{"formula": "amorphous SiO2 with 4.1 OH/nm²", "case": "reaction O-H* + SiH2I2 → O-SiHI2* + H2 at a full inhibitor layer of (dimethylamino)trimethylsilane (bound by SiMe3(NMe2) + H* → SiC3H9* + C2H7N; 2.8 per nm²), less one molecule per cell,, 1.45 nm² cell, gas at 10 Pa", "xc": "transition-state theory on ωB97M-V//r²SCAN+rVV10", "remark": "not checked against measurements; a higher saddle may lie on the way; an unconfirmed saddle; one patch of a glass that a learned potential made; the slab has a lower form; with estimated vibrations", "common logarithm of the forward reaction rate coefficient (per second, from the adsorbed state) at 400 °C": -1.2}
{"formula": "bare Cu(111)", "case": "reaction AlEt3 → AlEt2* + Et* (AlEt3 = triethylaluminium) at a full inhibitor layer of butanethiol (bound by BuSH → C4H9S* + ½ H2; 6.1 per nm²), 1.48 nm² cell, gas at 10 Pa", "xc": "transition-state theory on optB88-vdW//r²SCAN+rVV10", "remark": "not checked against measurements; a higher saddle may lie on the way; a surface atom is drawn up, over an unknown barrier; an inhibitor lifts off the surface, over an unknown barrier; from a constrained structure, not a true saddle; includes a rearrangement of the surface; the inhibitors move aside, over an unknown barrier; the top may be a constrained point on the way into the layer; with estimated vibrations", "common logarithm of the forward reaction rate coefficient (per second, from the adsorbed state) at 250 °C": -6.7}
{"formula": "amorphous HfO2 with 6.7 OH/nm²", "case": "reaction O-H* + HfCp(OMe)3 → O-Hf(C5H5)(OMe)2* + MeOH (HfCp(OMe)3 = (cyclopentadienyl)trimethoxohafnium) at a full inhibitor layer of butanethiol (bound by BuSH + OH* → C4H9S* + H2O; 3.3 per nm²), 1.19 nm² cell, gas at 10 Pa", "xc": "transition-state theory on HSE06-D3(BJ)//r²SCAN+rVV10", "remark": "not checked against measurements; a surface atom is drawn up, over an unknown barrier; an unconfirmed saddle; one patch of a glass that a learned potential made; with estimated vibrations", "common logarithm of the forward reaction rate coefficient (per second, from the adsorbed state) at 250 °C": -2.1}
{"formula": "bare (110) face of tungsten", "case": "reaction Hf(NEtMe)4 → C12H31HfN4* + H* (by C-H scission; Hf(NEtMe)4 = tetrakis(ethylmethylamido)hafnium) at a full inhibitor layer of aniline (bound by aniline → C6H6N* + ½ H2; 2.7 per nm²), 1.48 nm² cell, gas at 10 Pa", "xc": "transition-state theory on optB88-vdW//r²SCAN+rVV10", "remark": "not checked against measurements; with estimated vibrations", "common logarithm of the forward reaction rate coefficient (per second, from the adsorbed state) at 250 °C": 1.5}
{"formula": "bare TiN(100) slab", "case": "reaction [C6H5N]H* + LaCp3 → [C6H5N]La(C5H5)2* + CpH (LaCp3 = tris(cyclopentadienyl)lanthanum) at a full inhibitor layer of aniline (bound by aniline → C6H6N* + ½ H2; 4.5 per nm²), less one molecule per cell,, 1.78 nm² cell, gas at 10 Pa", "xc": "transition-state theory on rev-vdW-DF2//r²SCAN+rVV10", "remark": "not checked against measurements; from a constrained structure, not a true saddle; with estimated vibrations", "common logarithm of the forward reaction rate coefficient (per second, from the adsorbed state) at 250 °C": -15.2}
{"formula": "amorphous MoO3 with 4.1 OH per nm² (a model of molybdenum's native oxide)", "case": "reaction O-H* + Mo(PhEt)2 → O-Mo(PhEt)(PhEt·H)* (Mo(PhEt)2 = bis(ethylbenzene)molybdenum), 1.46 nm² cell, gas at 10 Pa", "xc": "transition-state theory on optB88-vdW//r²SCAN+rVV10", "remark": "r2SCAN+rVV10 missed its lab check on sticking probabilities; a higher saddle may lie on the way; a lower path may exist; one patch of a glass that a learned potential made; other bonds change too; with estimated vibrations", "common logarithm of the forward reaction rate coefficient (per second, from the adsorbed state) at 250 °C": -3.5}
{"formula": "Si0.5Ge0.5(100)-(2×1):H (1 H per dimer atom)", "case": "reaction Si-H* + Ru(dmbd)(CO)3 → Si-Ru(CO)3(dmbd·H)* (Ru(dmbd)(CO)3 = tricarbonyl(2,3-dimethylbutadiene)ruthenium), 1.22 nm² cell, gas at 10 Pa", "xc": "transition-state theory on optB88-vdW//r²SCAN+rVV10", "remark": "r2SCAN+rVV10 missed its lab check on sticking probabilities; one random arrangement of the alloy; the saddle may be that of another motion; with estimated vibrations", "common logarithm of the forward reaction rate coefficient (per second, from the adsorbed state) at 250 °C": -0.2}
{"formula": "bare (0001) face of ruthenium", "case": "reaction MeSO3H → CH3O3S* + H* (by C-H scission; MeSO3H = methanesulfonic acid), 1.01 nm² cell, gas at 10 Pa", "xc": "transition-state theory on optB88-vdW//r²SCAN+rVV10", "remark": "r2SCAN+rVV10 missed its lab check on sticking probabilities; a lower, reacted state exists; with estimated vibrations", "common logarithm of the forward reaction rate coefficient (per second, from the adsorbed state) at 250 °C": 6.8}
{"formula": "Co(0001) slab carrying a complete H adlayer in the fcc hollows", "case": "reaction Ru(EtCp)2 → Ru(EtCp)* + EtCp* (Ru(EtCp)2 = bis(ethylcyclopentadienyl)ruthenium), 0.84 nm² cell, gas at 10 Pa", "xc": "transition-state theory on rev-vdW-DF2//r²SCAN+rVV10", "remark": "this method missed its lab check on sticking probabilities; a higher saddle may lie on the way; an unconfirmed saddle; another reaction may be faster; crowded by its periodic images; with estimated vibrations", "common logarithm of the forward reaction rate coefficient (per second, from the adsorbed state) at 250 °C": -9.1}
{"formula": "amorphous Al2O3 with 7.2 OH per nm²", "case": "reaction O-H* + SiCl4 → O-SiCl3* + HCl, 1.11 nm² cell, gas at 10 Pa", "xc": "transition-state theory on rev-vdW-DF2//r²SCAN+rVV10", "remark": "this method missed its lab check on sticking probabilities; a lower path may exist; an adduct forms first, over the path's highest saddle; includes a surface proton's move; one patch of a glass that a learned potential made; other bonds change too; the slab has a lower form", "common logarithm of the forward reaction rate coefficient (per second, from the adsorbed state) at 250 °C": 11.2}